anatase (TiO2), substitutional B on the Ti site by r2SCAN (remark: this charge state isn't settled) -> Q_Bader(B), q = +3 2.44 e, Q_Bader(B), q = +2 2.43 e, Q_Bader(B), q = -1 2.43 e
HCOOH on the bare AlN(10-10) surface, not dissociated, surface concentration 1.08E14 cm-2 by rev-vdW-DF2//r2SCAN+rVV10 (remark: not checked against measurements; at best metastable, as a reacted form is lower in r2SCAN+rVV10) -> ΔE_ads (negative means binding) -2.24 eV
clean Cu(111), inhibitor layer of pivalic acid (bound by tBuCOOH → C5H9O2* + ½ H2), in-plane cell area 1.48 nm² by rev-vdW-DF2//r2SCAN+rVV10 (remark: r2SCAN+rVV10 missed its lab check on layers' densities and losses) -> maximum coverage before sites run out or added molecules gain over 0.6 eV less than the first 3.4 molecules per nm²
amorphous mixed oxide of indium, gallium and zinc in the atomic proportions 2:1:2, Zn atom (bonded to 4 O at 1.96 to 2.10 Å), no defects, quench #2 by LAK on r2SCAN geometries (remark: such values missed their lab check; a learned potential made the glass) -> ⁶⁷Zn quadrupolar coupling constant C_Q 30.7 MHz
a free-standing (112) film of 8 cation layers cut from tetragonal (P42/nmc) Hf0.5Zr0.5O2, indexed on a 3.6 × 3.6 × 5.2 Å cell, Hf and Zr in alternate planes, at +3% biaxial strain, bare by PBEsol on r2SCAN+rVV10 geometries (remark: not checked against measurements; it may have no barrier to the lower form; only metastable) -> E_surf (mean of both faces, relative to the equally strained crystal) 1.53 J/m^2, energy relative to the unstrained bulk monoclinic (P21/c) phase 618.5 meV per cation, magnitude of the vacuum-level offset between the two faces 0.00 eV
diamond cubic Si (space group Fd-3m), vacancy–H complex (v_Si–H_i), charge 0, Cs symmetry, local vibrational mode: the 2nd highest of 3, a bend or wag of H across its bond to Si by r2SCAN -> ²⁸Si→³⁰Si isotope shift of the harmonic frequency for one Si atom 1.49 Å from the defect's H -1.6 cm⁻¹
TiO2 with a rutile-type crystal structure, C2 structure, (100) film constrained to the WO2 lattice, directions refer to the ideal rutile cell, single-domain response at fixed strain and 0 K by PBEsol (remark: the same calculation in r2SCAN+rVV10 missed its lab check; undoped rutile TiO2 comes out much too soft) -> avg. static dielectric constant κ 96.7, out-of-plane static dielectric constant 61.6, static dielectric constant along a 61.6, static dielectric constant along b 87.5, static dielectric constant along c 141
180° domain wall on the (10-10) plane in wurtzite ZnS, zigzag inversion domain boundary of IDB* type, (0001) biaxial strain of -4% by r2SCAN+rVV10 (remark: not checked against measurements) -> σ_DW 227.9 mJ/m², DW migration barrier (whole wall, one step) 350.5 mJ/m², depinning field for rigid motion of the whole domain wall at 0 K 33 MV/cm, change in polarization across the domain wall 144.7 μC/cm2
zinc-blende InP, substitutional Ta on the In site, 1×10²⁰ cm⁻³ of defects in the +2 charge state, neglecting phonon-carrier scattering by r2SCAN + T-matrix and Boltzmann transport (remark: this method missed its lab check on dopants that give free carriers; the defect's scattering is probably a little low) -> lattice thermal conductivity κ_L at room temperature including only the force-constant perturbation of the defect 26.2 W/m-K
wurtzite GaN (space group P63mc), Ti on Ga's site, charge 0, spin 1/2, about Cs symmetry, nucleus: Ga with 4 N at 1.93 to 1.95 Å, 3.23 Å from the atom with the most spin, mean of 2 alike by PBEsol on HSE06 geometries (remark: the isotropic part lacks core polarization) -> gallium-69 contact hyperfine constant 88.1 MHz, ⁶⁹Ga anisotropic hyperfine parameter b (A∥ = a + 2b) 1.83 MHz
bare Ru(0001), reaction RuO4 → RuO3* + O* at a full inhibitor layer of ethanol (bound by EtOH → C2H5O* + ½ H2; 5.7 per nm²), 1.57 nm² cell, gas at 10 Pa by transition-state theory on rev-vdW-DF2//r2SCAN+rVV10 (remark: not checked against measurements; a higher saddle may lie on the way; from a constrained structure, not a true saddle; its electronic state is in doubt; the inhibitors move aside, over an unknown barrier; with estimated vibrations) -> lg of the reactive collision probability at the surface at 250 °C 0.0
amorphous mixed oxide of indium, gallium and zinc in the atomic proportions 2:1:1, In atom (bonded to 6 O at 2.13 to 2.47 Å), no defects, quench #7 by r2SCAN with semicore states (remark: such values missed their lab check, which had only other elements; a learned potential made the glass) -> ¹¹⁵In quadrupolar coupling constant C_Q -193 MHz
F interstitial in amorphous In-Ga-Zn-O (In:Ga:Zn = 1:1:2), total charge -1, fluoride configuration, F forming a 2.01 Å bond to Zn and a 2.16 Å bond to In by r2SCAN (remark: a learned potential made the glass) -> highest harmonic vibrational frequency of the defect atoms (host fixed) 383 cm⁻¹, QTAIM charge of that F atom -0.80 e
O vacancy with added N near the interface of monoclinic HfO2(001) on amorphous SiO2, 0.2 Å inside the m-HfO2 layer, measured from interface 1 by HSE06 (remark: one site in one model) -> net spin moment of the cell at charge -1 0.00 μ_B, N–Si bond length, the shortest bond of the N atom, in charge state -1 1.67 angstrom, q_IAO(N), charge state -1 -1.03 e
the reaction HCN* → CH* + N* on Si-terminated tetragonal MoSi2(112) precovered with 16.9 Si per nm², 1.24 nm² cell by harmonic transition-state theory on optB88-vdW//rev-vdW-DF2 (remark: the same calculation in rev-vdW-DF2 missed its lab check on clean surfaces' barriers; the layer has a lower arrangement that the search missed; the barrier may be too high, as the path starts above the reactants' lowest state; the surface itself rearranges; counts from the reactant's rearranged layer; the top may be too high, as its layer is in a higher form than the reactant's) -> log10 of the reactive sticking coefficient at 300 °C 0.0
model of the native oxide film on cobalt, wurtzite CoO(0001) with bridging OH at a surface density of 5.7 nm⁻², bis(cyclopentadienyl)ruthenium adsorbed, in-plane cell area 1.40 nm² by rev-vdW-DF2//r2SCAN+rVV10 (remark: not checked against measurements; this method nearly closes the oxide's gap) -> molecular adsorption energy (negative if bound) -0.56 eV
amorphous RuO2 film on Ru(0001) bearing 3.8 OH/nm² (model of the native oxide on Ru), reaction SiMe3(NMe2) → C5H14NSi* + H* (by C-H scission; SiMe3(NMe2) = (dimethylamino)trimethylsilane), in-plane cell area 1.57 nm² by r2SCAN+rVV10 (remark: one patch of a glass that a learned potential made) -> H–O separation at the saddle point for the bond that forms 1.28 angstrom, C–O separation at the saddle point for the bond that forms 3.04 angstrom, d_TS(C–H) of the bond cleaved in the reaction 1.32 angstrom, lower bound on the imaginary frequency along the reaction coordinate at the transition state 1305 cm⁻¹
CoI2⁻ formation by electron attachment to gas-phase CoOI2 with loss of a neutral oxygen atom by CCSD(T)//ωB97X-D3(BJ) (remark: not checked against measurements; a ground state's spin is unsure) -> minimum energy thermochemically required for the reaction at 0 K -0.85 eV
CH3Cl adsorbed on Ir(111) by rev-vdW-DF2 (remark: this method missed its lab check) -> binding energy to the surface (negative if bound) -0.57 eV, energy of formation from CH4(g), HCl(g) and H2(g) 0.27 eV
monoclinic HfO2 (space group P21/c), S on O's site next to a vacancy of O, charge 0, on the O site with 3 Hf at 2.04 to 2.14 Å by r2SCAN -> 2-atom average of the O net atomic charge (Bader) at 4.0 Å from the defect center -1.32 e, Bader charge on a single O atom at 4.1 Å from the defect centre -1.34 e, Bader charge on a single Hf atom at 4.1 Å from the defect centre 2.65 e
non-crystalline Si3N4 with 4.3 surface NH2 and 4.3 surface NH per square nanometer, TiCl4 adsorbed on a full inhibitor layer of acetylacetone (enol) (bound by Hacac + NH2* → C5H7O2* + NH3; 3.4 per nm²), in-plane cell area 1.16 nm² by rev-vdW-DF2//r2SCAN+rVV10 (remark: not checked against measurements; one patch of a glass that a learned potential made; the slab has a lower form) -> molecular adsorption energy (negative if bound) -0.91 eV
an isolated pair of neutral Na and Sc atoms, lowest electronic state found, classical scattering by the repulsive part of the potential, by centre-of-mass energy by scalar-relativistic ωB97M-V (remark: not checked against measurements) -> σ_MT(E = 100 eV) 2.92 Å², σ_MT(E = 300 eV) 1.49 Å², σ_MT(E = 1000 eV) 0.690 Å², σ_MT(E = 3000 eV) 0.292 Å²
SiO2 (amorphous, Si-CH3 coverage 4.1 nm⁻²), Hf atom (in a molecule with no bond to the surface; bonded to 3 N and 5 C) of intact adsorbed HfCp(NMe2)3, surface coverage 0.69 nm⁻² by r2SCAN on r2SCAN+rVV10 geometries (remark: one small patch, and a learned potential made the glass) -> initial-state Bader charge of Hf (no core hole) 2.28 e, Q_Bader of Hf (final state, incl. core-hole charge) 2.23 e, Bader electron gain ΔN of the adsorbate in response to core ionization (overestimates the transferred charge) 0.05
the gas-phase dissociative electron attachment e⁻ + OsF6 → OsF5 + F⁻ by B2GP-PLYP-D3(BJ)//ωB97X-D3(BJ) (remark: not checked against measurements) -> minimum energy thermochemically required for the reaction at 0 K 0.07 eV